{"compound": "BaPtAs", "space_group": "P213", "system": "neutral As-on-Pt antisite, 24-atom cell, from the pure elements", "method": "PBEsol", "defect formation energy [eV]": 1.29}
{"compound": "TaCo2Ag", "space_group": "Fm-3m", "system": "(110) surface, 6.4 Å film", "method": "PBE", "mean distance to the nearest neighbour [Å]": 2.535, "distance between the film's outermost nuclei [Å]": 4.986, "shortest distance between two atoms [Å]": 2.500}
{"compound": "Cu₂ZnSnSSe₃", "space_group": "No. 8", "method": "PBEsol", "lattice constant a [Å]": 7.882, "lattice constant b [Å]": 7.939, "lattice constant c [Å]": 6.830}
{"compound": "Ca₂TiSiO₆", "space_group": "No. 123", "method": "PBEsol", "lattice constant a [Å]": 3.747, "lattice constant c [Å]": 7.336, "density [g/cm³]": 4.064, "mean distance to the nearest neighbour [Å]": 1.964, "mean distance from Si to its 6 nearest neighbours [Å]": 1.822}
{"compound": "Pd₂Si", "space_group": "No. 157", "system": "neutral H in an interstitial position, supercell of 27 atoms, under palladium-rich conditions", "method": "LDA", "remark": "doubtful: it includes the strain energy of another functional's geometry", "defect formation energy [eV]": 0.04}
{"compound": "SnHf₃O₈", "space_group": "No. 156", "system": "neutral Sn-on-Hf antisite defect (site 3 of 3), relative to the pure elements, supercell of 36 atoms", "method": "LDA", "remark": "doubtful", "defect formation energy [eV]": 6.37}
{"compound": "Ta₂WCN₂", "space_group": "No. 6", "method": "r2SCAN", "density of states within about 0.4 eV of the Fermi level [states/eV per atom]": 0.144}
{"compound": "ordered InP₀.₅As₀.₂₅Sb₀.₂₅", "space_group": "No. 160", "system": "neutral P vacancy (site 1 of 2), relative to the pure elements, supercell of 32 atoms", "method": "PET-OMat-S (machine-learned potential)", "defect formation energy [eV]": 1.74}
{"compound": "chalcopyrite MgSiAs₂ (110)", "system": "10.5 Å thick layer", "method": "revPBE+D3(BJ)", "ionization potential [eV]": 4.94}
{"compound": "ordered Mg₀.₅Zn₀.₅O (100)", "space_group": "No. 65", "system": "3.9 Å thick layer", "method": "rigid-ion Morse (force field)", "surface energy [J/m²]": 3.01}
{"compound": "NaNCO", "space_group": "No. 160", "system": "neutral N vacancy, 52-atom supercell", "method": "AM05", "net spin moment of the cell [μB]": 0.999, "largest spin moment on one atom [μB]": 0.311}
{"compound": "PdNi5", "space_group": "P2/m", "system": "(001) surface, 18.3 Å film", "method": "PBEsol", "mean distance to the nearest neighbour [Å]": 2.457, "distance between the film's outermost nuclei [Å]": 16.37, "shortest distance between two atoms [Å]": 2.423}